DFT results

Sr4Zr3TiO12 (P-1); r2SCAN; VB1–VB2 splitting: 0.01 eV
BaSrH2Se (Cmcm); r2SCAN; VB1–VB2 splitting: 0.31 eV
C20H16N2 (No. 4); r2SCAN+rVV10; VB1–VB2 splitting: 0.11 eV
AcLiN3Nb (No. 15); r2SCAN; VB1–VB2 splitting: 0.42 eV